Calculated properties

stannous fluoride (SnF<sub>2</sub>) (Fm-3m, #225), (111) surface plane, 16.7 Å thin film / LAK / ionization potential 5.73 eV